Calculated properties

| crystal | space group | case | functional | remark | result |
|---|---|---|---|---|---|
| Si substituting for Mo at the (112)[1-10] symmetric tilt grain boundary in C11b MoSi2 | - | 1.22 solute atoms per nm² | PBEsol + Landauer transport | the same calculation in r2SCAN missed its lab check on pure metals' clean boundaries; may not be converged; sensitive to the cell, as the crystal has few channels | ΔRA relative to the clean boundary 6.5 fΩ m²; RA product 20.2 fΩ m²; mean reflection coefficient for electrons 74.4 %; areal Landauer conductance 0.03691 ×10¹⁵ S/m² |
| amorphous multicomponent oxide with In, Ga and Zn cations in a mole ratio of 1:1:2 | - | In atom (bonded to 5 O; to 6 O without the defect; 3.80 Å from the defect) at interstitial H (charge -1; as a hydroxyl; nearest metals Ga at 2.5 Å, Zn at 2.8 Å, In at 2.9 Å, Ga at 3.0 Å and Zn at 3.3 Å) | LAK on r2SCAN geometries | such values missed their lab check, which had only other elements; a learned potential made the glass; metals trap two of the electrons, and in HSE06 such forms are almost never as stable as charge +1; includes a lasting rearrangement of the glass | ¹¹⁵In quadrupolar coupling constant C_Q -253 MHz |
| a bilayer of α-In2Se3 (fourfold side up) on α-In2Se3 (fourfold side down) sliding from AbBcA BaCcB to AbBcA CbAaC stacking | - | at -1% biaxial strain, sites lettered from the bottom, anions in capitals | LDA | not checked against measurements; a layer's own planes slip at some shifts, so it may keep its form only by symmetry; the LDA lacks long-range dispersion | interlayer binding energy 11.28 meV Å⁻² |
| Si | - | Al–As complex (Al_Si–As_Si), charge 0, atom: Si with 3 Si at 2.34 to 2.35 Å and 1 Al at 2.41 Å, 2.4 Å from the defect | HSE06 ΔSCF on r2SCAN geometries | such values missed their lab check; one k-point can split like atoms by about 0.3 eV; the frozen core may make Si's shifts 10 to 20% too large | Si 2p core-electron binding energy shift (ΔCEBE) relative to the pristine lattice -0.54 eV |
| the aqueous equilibrium [Au(NH3)(H2O)3]³⁺ ⇌ [Au(NH3)(OH)(H2O)2]²⁺ + H⁺ | - | - | ωB97M-V/SMD//B3LYP-D4 with 12 explicit outer waters plus a DLPNO-CCSD(T) correction found without them | the same calculation in ωB97M-V/SMD missed its lab check; the method's mean absolute error on like measurements is 1.9 log units | −log K_a at 25 °C -4.2 |
| m-HfO₂ (110) slab in vacuum (P21/c, 7 cation layers) | - | bare | r2SCAN+rVV10 | not checked against measurements | average bond length in cation layer 7 from the surface with the higher vacuum level 2.063 angstrom |
| monoclinic HfO₂ (P21/c) alloyed with Y and Ta at 6.25% and 6.25% of the metal sites, respectively | - | stress-free, one quasi-random Hf28Y2Ta2O64 cell | r2SCAN+rVV10 | not checked against measurements | shortest lattice parameter of the pseudocubic cell 5.100 angstrom; intermediate pseudocubic lattice constant 5.195 angstrom; longest edge of the pseudocubic cell 5.266 angstrom |
| the gas-phase dissociation Te(NMe2) → Te + NMe2 | - | - | ωB97M-V//ωB97X-D3(BJ) | not checked against measurements | 0 K bond dissociation energy 1.83 eV |
| one N atom replacing one O atom in amorphous In-Ga-Zn oxide (In:Ga:Zn atomic ratio 2:2:1) | - | at an O site originally bonded to Ga at 1.83 Å, Zn at 1.99 Å, In at 2.18 Å | HISS | a learned potential made the glass; not checked against measurements, and a related check on crystals missed; a single hole may be bound too weakly; one site in one model | effective correlation energy U 0.33 eV |
| bare ruthenium(0001) | - | reaction [CHO2]* + Hf(NMe2)4 → NMe2* + [CHO2]Hf(NMe2)3* (Hf(NMe2)4 = tetrakis(dimethylamido)hafnium) at a full inhibitor layer of HCOOH (bound by HCOOH → CHO2* + ½ H2; 7.6 per nm²), 1.57 nm² cell, gas at 10 Pa | transition-state theory on r2SCAN+rVV10 | not checked against measurements; an inhibitor lifts off the surface, over an unknown barrier; includes a rearrangement of the surface; with estimated vibrations | log10 of the frequency factor for reaction of the adsorbed molecule in s⁻¹ at 250 °C 8.6; base-10 logarithm of the unimolecular rate constant from the adsorbed state in s⁻¹ at 250 °C -12.3 |
| Langmuir–Hinshelwood step Al(CH₃)₃Br* + MoO₂Br* → Al(CH₃)₂Br* + MoO₂(CH₃)Br* on Mo(321) | - | - | r2SCAN+rVV10//rev-vdW-DF2 | this method puts whole depositions too far uphill | reaction energy with each species adsorbed separately -1.00 eV |
| amorphous InGaZnO₄ quenched at 270 K/ps | - | O atom (bonded to 2 In and 1 Zn; 2.65 Å from the defect) at an O vacancy (charge 0; the missing O was bonded to 1 In, 1 Ga and 2 Zn; nearest metals Ga at 1.7 Å, In at 1.8 Å, Zn at 2.5 Å, Zn at 2.6 Å and Ga at 3.4 Å) | r²SCAN | such values missed their lab check; a learned potential made the glass; the sign means little, as η is near 1 | oxygen-17 quadrupolar coupling C_Q 5.41 MHz; quadrupolar asymmetry parameter η_Q 0.91 |
| *SiClI → *SiI + *Cl on the Ni/Si-terminated NiSi(111) facet | - | - | harmonic transition-state theory on optB88-vdW//rev-vdW-DF2 | the same calculation in rev-vdW-DF2 missed its lab check on barriers; no saddle, as the path falls straight to the products; further bonds break past the saddle | log10 of the reverse rate constant in s⁻¹ at 300 °C, per site at unit coverages 3.8 |
| XeF₂ adsorbed on the clean Ni(111) surface | - | coverage 1.20 per nm², reacted: split into Xe (unbound) and 2 × F (on Ni), 2 Xe-F bonds opened | r2SCAN+rVV10 | - | net Bader charge of the original adsorbate species -1.34 e; adsorption-induced work function change -0.13 eV; modulus of the adsorbate's Hirshfeld-projected spin magnetic moment 0.14 μ_B |
| otherwise clean Si(001)-2×1 with rebonded SB steps | - | reaction Cl* + H* → HCl(g) (recombinative desorption) at two neighbouring rebonded atoms at a step's foot (Ge-Cl and Ge-H), 4.73 nm² cell | RPBE//r2SCAN+rVV10 | r2SCAN+rVV10 missed its lab check on barriers; a structure isn't fully relaxed; no saddle was found; the steps were kept buckled, though a level form with spins is lower in some methods | barrier height 1.47 eV |
| amorphous Ga-Zn-O with Ga:Zn = 5:1 | - | O atom (bonded to 3 Ga at 1.86 to 1.91 Å), defect-free, quenched sample 2 | r²SCAN | such values missed their lab check; a learned potential made the glass | oxygen-17 quadrupolar coupling C_Q 5.73 MHz; quadrupolar asymmetry parameter η_Q 0.68 |
| aqueous Ge–Ge hydrolysis of the germanium model cluster Ge(GeH₃)F₂–GeH₃ | - | 3 further explicit waters, in pure water, direct path with no adduct | LC-ωPBE-D3(BJ)/SMD//B3LYP-D4 | this method missed its lab check; the change with temperature is unreliable; ωB97M-V's barriers for Ge and SiGe are far above those from measured etch rates | log10(k_Eyring/s⁻¹) per bond at 80 °C in pure water -12.0; log10(k_Eyring/s⁻¹) per bond at 160 °C in pure water -8.9 |
| free-standing (111)-cut slab of CaF₂-type CeO₂ (Fm-3m) containing 6 cation planes | - | bare | r2SCAN+rVV10 | not checked against measurements | mean cation–O bond length for 3-coordinate O at the surface 2.34 angstrom; avg. Bader charge of surface O (CN = 3) -1.19 e; mean cation–O bond length for 4-coordinate O at the surface 2.34 angstrom; avg. Bader charge of surface O (CN = 4) -1.18 e |
| CH3N(CH2)CH2CN(CH)CH3 adsorbed on Al/Co-terminated CoAl(110) | - | - | RPBE//rev-vdW-DF2 | the same calculation in rev-vdW-DF2 missed its lab check | E_form (ref. CH₄(g), NH₃(g), H₂(g)) 8.83 eV |
| O⁻ + WF₄⁺ ion-pair channel of gas-phase WOF₄ under electron impact | - | - | B2GP-PLYP-D3(BJ)//ωB97X-D3(BJ) | not checked against measurements | thermodynamic threshold (T = 0 K) 14.92 eV |
| gaseous AlI2⁻ | - | singlet, anion of: aluminium diiodide | ωB97X-D3(BJ) | - | vibrational zero-point energy 0.036 eV |
| GaN | - | substitutional Cd on the Ga site (Cd_Ga), net spin 1 μB at charge 0 and 0 μB at charge -1 | DD-r2SCAN | such values missed their lab check | E_em for electron capture at q = 0 (vertical, if radiative) 2.48 eV; vertical optical transition energy for hole ionization at q = 0 1.21 eV |
| initially bare NiAl(110), after adsorbing 8.7 O per nm² | - | 0.92 nm² cell | RPBE//r2SCAN+rVV10 | a rebuilt layer, which a real surface needn't reach; r2SCAN+rVV10 missed its lab check on level shifts; r2SCAN+rVV10's magnetism here may be an artefact | work function Φ 4.96 eV; change in surface work function compared with the surface before modification 0.34 eV |
| wurtzite CdSe | - | substitutional P on the Se site (P_Se) | r2SCAN+rVV10 | - | Bader charge on P for defect charge state q = -1 -0.86 e |
| clean (0001) facet of α-phase Al₂O₃ | - | ordered monolayer of the thiol C12H23F3S (R-SH → RS* + H*, R = 12,12,12-trifluorododecyl, H* on a surface anion), 3.83 molecules per nm², 3 per cell | optB88-vdW on rev-vdW-DF2 geometries | not checked against measurements; includes a rearrangement of the surface; a surface atom has sunk, which raises the work function, and another form may be as low | reaction energy per molecule relative to the uncoated surface and gas-phase molecules (negative = favorable) -2.79 eV |
| amorphous SiO2 with 4.1 OH per nm² | - | ZrCl4 adsorbed, 1.45 nm² cell | optB88-vdW//r2SCAN+rVV10 | not checked against measurements; one patch of a glass that a learned potential made; the slab has a lower form | E_ads of the molecule (negative = bound) -1.28 eV |
| gas-phase reaction Nb((CH3)3CN)(N(CH3)2)3 → Nb((CH3)3CN)(CH3NCH2)(N(CH3)2) + HN(CH3)2 | - | - | r2SCAN-D4//PBE0-D3(BJ) | not checked against measurements | 298 K enthalpy of reaction 229.9 kJ mol⁻¹ |
| gaseous CoH(CH2CHCH2)(SiHCl2)(CO)2 | - | - | ωB97X-D3(BJ) | a species has a lower, rearranged form | dipole moment μ 4.96 D |
| Pt₂CuIn | #123 | - | RPBE | not checked against measurements | areal ballistic conductance for transport normal to the (001) plane 0.541 ×10¹⁵ S/m²; areal ballistic conductance for transport normal to the (100) plane 0.410 ×10¹⁵ S/m²; areal ballistic conductance for transport normal to the (110) plane 0.417 ×10¹⁵ S/m²; areal ballistic conductance for transport normal to the (101) plane 0.502 ×10¹⁵ S/m²; areal ballistic conductance for transport normal to the (111) plane 0.479 ×10¹⁵ S/m²; average Sharvin conductance per unit area over all plane orientations 0.467 ×10¹⁵ S/m² |
| Mo(CH₃NCH₂)(N(CH₃)₂) on Mo₃Si(110) terminated by silicon | - | - | r2SCAN+rVV10//rev-vdW-DF2 | the same calculation in rev-vdW-DF2 missed its lab check | formation energy taking Mo(s), CH₄(g), NH₃(g) and H₂(g) as the reference states 3.08 eV |
| reaction SiH₄* + F* → SiH₃* + HF* on the W(110) surface | - | - | optB88-vdW//rev-vdW-DF2 | not checked against measurements | reaction energy with each species adsorbed separately 1.29 eV |
| F on O's site in a stack of amorphous SiO₂ between Pt(111) electrodes | - | 2.2 Å from the electrode's outer plane at interface 1, at a site bonded to 2 Pt + 1 Si, 9.9×10¹³ per cm² | LAK | one site in one model; includes a wider rearrangement of the stack; run without spin; only its sign was checked against measurements | electron barrier shift (positive for an increase in effective work function) -0.18 eV |